Simulation summary

When MoPt2-type Pt₂V (-0.75% biaxial strain parallel to (010)) is calculated with HSEsol, the density of states within about 0.2 eV of the Fermi level is 0.458 states/eV per atom, the mean Fermi velocity is 6.927 10⁵ m/s, the energy relative to the unstrained cell is 1.701 meV/atom and the mean in-plane stress, positive in tension is -2.900 GPa.

When AlRu₃Ti₂ (space group P4/mmm) is calculated with HSE06, the density of states within about 0.2 eV of the Fermi level is 0.311 states/eV per atom.

We ran HSE06 on LaMg₃Sc₂ (space group P4/mmm) and found that its density of states within about 0.2 eV of the Fermi level is 0.744 states/eV per atom.

When AlB2-type niobium diboride (space group P6/mmm) (+2.4% shear, axes [112̄0] and [0001]) is calculated with HSE06, the density of states within about 0.2 eV of the Fermi level is 0.279 states/eV per atom, the mean Fermi velocity is 9.858 10⁵ m/s, the energy relative to the unstrained cell is 3.695 meV/atom and the shear stress is 5.729 GPa.

When PtRh₃ (space group Cmmm) is calculated with r2SCAN+D3(BJ)-ATM+SOC, the density of states within about 0.2 eV of the Fermi level is 1.382 states/eV per atom and the mean Fermi velocity is 4.137 10⁵ m/s.

When CdNZr₂ (space group R3m) is calculated with LDA, the density of states within about 0.2 eV of the Fermi level is 0.591 states/eV per atom and the mean Fermi velocity is 3.407 10⁵ m/s.

We ran HSE03 on CSi₃ (space group R3m) and found that its density of states within about 0.2 eV of the Fermi level is 0.136 states/eV per atom.

We ran MS-PBEl on Nb2Cu (space group P4/nmm) (on the lattice of Nb2Au) and found that its density of states within about 0.2 eV of the Fermi level is 0.821 states/eV per atom.

We ran optB86b-vdW on Al₂Pt₂RhRu (space group P4̄m2) and found that its density of states within about 0.2 eV of the Fermi level is 1.112 states/eV per atom.

When InPdPt (space group C2/m) is calculated with r2SCAN+SOC, the density of states within about 0.2 eV of the Fermi level is 0.326 states/eV per atom.

When SbSeZn (space group Pmn2₁) is calculated with r2SCAN+rVV10, the density of states within about 0.2 eV of the Fermi level is 0.303 states/eV per atom.

When rock-salt AlAs (space group Fm-3m) is calculated with r2SCAN, the density of states within about 0.2 eV of the Fermi level is 0.350 states/eV per atom, the mean Fermi velocity is 7.448 10⁵ m/s and the energy relative to the zinc blende structure is 364.0 meV/atom.

We ran OFR2 on Ag₄As₂Ba (space group R3̄m) and found that its density of states within about 0.2 eV of the Fermi level is 0.111 states/eV per atom.

We ran optB88-vdW on AgCNb₂ (space group R3̄m) and found that its density of states within about 0.2 eV of the Fermi level is 0.516 states/eV per atom and its mean Fermi velocity is 4.310 10⁵ m/s.

When C₃Si₃Sn₂ (space group Pm) (-0.5% biaxial strain parallel to (100)) is calculated with optB88-vdW, the density of states within about 0.2 eV of the Fermi level is 0.188 states/eV per atom.

We ran HISS+SOC on AlCZr₂ (space group P6₃/mmc) (in the unit cell of Ta₂AlC) and found that its density of states within about 0.2 eV of the Fermi level is 0.275 states/eV per atom.